{"compound": "α-quartz GeO2", "space_group": "P3121", "system": "Br migration by the interstitial mechanism, path: the lowest for long-range travel along one line, charge -1", "method": "DFT (PBEsol)", "remark": "a rival form or path lies close; not checked against measurements", "migration volume (positive if pressure raises the barrier) [Å³]": 9.3, "strain derivative of the migration barrier for biaxial strain in the (001) plane (tensile positive) [meV/%]": -48, "lower limit over orientations of the slope of hopping barrier versus tensile strain, uniaxial loading along [100] [meV/%]": -51, "maximum strain derivative of the migration barrier over orientations, uniaxial stress along [100] (tensile strain positive) [meV/%]": 5}
{"compound": "anatase (TiO2)", "system": "diffusion of oxygen-site sulfur via oxygen vacancies, path: the lowest for long-range travel, charge +2", "method": "HSE06 hybrid DFT", "remark": "a rival form or path lies close; not checked against measurements", "migration volume (positive if pressure raises the barrier) [Å³]": 3.4, "strain derivative of the migration barrier for biaxial strain in the (001) plane (tensile positive) [meV/%]": 53, "lower limit over orientations of the slope of hopping barrier versus tensile strain, uniaxial loading along [100] [meV/%]": -32, "maximum strain derivative of the migration barrier over orientations, uniaxial stress along [100] (tensile strain positive) [meV/%]": 74}
{"compound": "MgO", "system": "interstitial sulfur diffusion, path: the lowest for long-range travel within one plane, charge +2", "method": "HSE06 hybrid DFT", "remark": "a rival form or path lies close; not checked against measurements", "migration volume (positive if pressure raises the barrier) [Å³]": -2.7, "rate of change of the diffusion barrier with equibiaxial tensile strain in the (001) plane, lowest value over orientations [meV/%]": -110, "highest slope of migration energy vs. tensile biaxial strain in the (001) plane among hop orientations [meV/%]": 112, "lower limit over orientations of the slope of hopping barrier versus tensile strain, uniaxial loading along [110] [meV/%]": -81, "maximum strain derivative of the migration barrier over orientations, uniaxial stress along [110] (tensile strain positive) [meV/%]": 136}
{"compound": "rocksalt TaC", "system": "diffusion of tantalum-site niobium via tantalum vacancies, path: the lowest for long-range travel", "method": "DFT (PBEsol)", "remark": "a rival form or path lies close; not checked against measurements", "migration volume (positive if pressure raises the barrier) [Å³]": 6.7, "rate of change of the diffusion barrier with equibiaxial tensile strain in the (001) plane, lowest value over orientations [meV/%]": -466, "highest slope of migration energy vs. tensile biaxial strain in the (001) plane among hop orientations [meV/%]": -128, "lower limit over orientations of the slope of hopping barrier versus tensile strain, uniaxial loading along [100] [meV/%]": -201, "maximum strain derivative of the migration barrier over orientations, uniaxial stress along [100] (tensile strain positive) [meV/%]": 90}
{"compound": "W", "system": "diffusion of tungsten-site palladium via tungsten vacancies, path: the lowest for long-range travel", "method": "r2SCAN meta-GGA", "remark": "the same calculation in PBEsol missed its lab check", "migration volume (positive if pressure raises the barrier) [Å³]": 1.0, "rate of change of the diffusion barrier with equibiaxial tensile strain in the (110) plane, lowest value over orientations [meV/%]": -104, "highest slope of migration energy vs. tensile biaxial strain in the (110) plane among hop orientations [meV/%]": 55, "slope of the hopping barrier versus tensile strain for uniaxial loading along [100] [meV/%]": -9}
{"compound": "GaAs", "system": "diffusion of arsenic-site selenium via arsenic vacancies, path: the lowest for long-range travel, charge +2", "method": "HSE06 hybrid DFT", "remark": "the pair may not be bound; a rival form or path lies close; the same calculation in r2SCAN missed its lab check", "migration volume (positive if pressure raises the barrier) [Å³]": 9.1, "rate of change of the diffusion barrier with equibiaxial tensile strain in the (001) plane, lowest value over orientations [meV/%]": -148, "highest slope of migration energy vs. tensile biaxial strain in the (001) plane among hop orientations [meV/%]": 120, "lower limit over orientations of the slope of hopping barrier versus tensile strain, uniaxial loading along [110] [meV/%]": -107, "maximum strain derivative of the migration barrier over orientations, uniaxial stress along [110] (tensile strain positive) [meV/%]": 66}
{"compound": "HfSiO4", "space_group": "I4_1/amd", "system": "interstitial arsenic diffusion, path: the lowest for long-range travel, charge +3", "method": "r2SCAN meta-GGA", "remark": "a rival form or path lies close; not checked against measurements", "migration volume (positive if pressure raises the barrier) [Å³]": -1.4, "strain derivative of the migration barrier for biaxial strain in the (001) plane (tensile positive) [meV/%]": 96, "lower limit over orientations of the slope of hopping barrier versus tensile strain, uniaxial loading along [100] [meV/%]": 26, "maximum strain derivative of the migration barrier over orientations, uniaxial stress along [100] (tensile strain positive) [meV/%]": 65}
{"compound": "cubic Sc2O3", "space_group": "Ia-3", "system": "Ca migration by the vacancy mechanism, path: the lowest for long-range travel, on Sc's site, paired with a vacancy of Sc, charge -4", "method": "DFT (PBEsol)", "remark": "the pair may not be bound; a rival form or path lies close; not checked against measurements", "migration volume (positive if pressure raises the barrier) [Å³]": 0.8, "rate of change of the diffusion barrier with equibiaxial tensile strain in the (001) plane, lowest value over orientations [meV/%]": -79, "highest slope of migration energy vs. tensile biaxial strain in the (001) plane among hop orientations [meV/%]": 48, "lower limit over orientations of the slope of hopping barrier versus tensile strain, uniaxial loading along [110] [meV/%]": -58, "maximum strain derivative of the migration barrier over orientations, uniaxial stress along [110] (tensile strain positive) [meV/%]": 94}